| Crystal | Symmetry | Functional | Calculated bandgap energy [eV] |
|---|---|---|---|
| V3Mn3Si2 | R3m | r²SCAN | 0.00 |